Calculated properties

| formula | space group | system | method | result |
|---|---|---|---|---|
| Te2As2Se | R-3m | ultrathin sheet, 1 ML | mTASK | electron affinity (EA) 3.44 eV |
| Ba2RhNi(11-20) surface | R3m | t_film = 6.4 Å | BEEF-vdW | E_vac − E_F 2.62 eV |